## Ti2GeN (space group No. 194)
SevenNet-l3i5 (machine-learned potential) results
formation energy: -1.31 eV/atom

## AuBiS (space group No. 1)
PET-OMat-S (machine-learned potential) results
remark: doubtful: the cell's symmetry or starting geometry may have kept it from a lower structure
formation energy: 0.00 eV/atom

## stannite Cu2MnSnS4
DFT-LDA results
remark: doubtful: it includes the strain energy of another functional's geometry
formation energy: -0.50 eV/atom

## Hg3BiI3 (space group No. 6)
PET-OMAD-S (machine-learned potential) results
formation energy: -0.26 eV/atom

## PtAg3 (space group No. 139)
HSE results
formation energy: -0.01 eV/atom

## Mg3Sn2S2Te3 (space group No. 160)
DFT-LDA results
formation energy: -0.80 eV/atom

## BaBiTe2F (space group No. 12)
r2SCAN+D3(BJ) results
formation energy: -1.79 eV/atom

## LaZn2SbAs (space group P4/nmm)
PET-OMat-S (machine-learned potential) results
formation energy: -0.45 eV/atom

## Co2Mo2Si3Ge (space group No. 99)
r²SCAN results
formation energy: -0.05 eV/atom

## Sc2Ru3Co (space group No. 166)
DFT-LDA results
formation energy: -0.37 eV/atom

## Ca2ZnSn (space group No. 225)
RPA@r2SCAN results
remark: doubtful: it includes the strain energy of another functional's geometry
formation energy: -0.49 eV/atom

## Sc4RhAu2Ga (space group No. 166)
HSE results
formation energy: -0.88 eV/atom